DFT results

We ran rev-vdW-DF2 on the elementary step SiH<sub>2</sub>Cl* + * → SiHCl* + H* on Mo(110) and found that its d<sub>TS</sub>(Si-H), breaking bond is 1.85 Å, its absolute value of the transition-state imaginary frequency, frozen slab is 381 cm-1, its net Bader charge on the adsorbate in the activated complex is -0.63 e and its zero-point vibrational energy correction to the forward reaction barrier is -0.04 eV.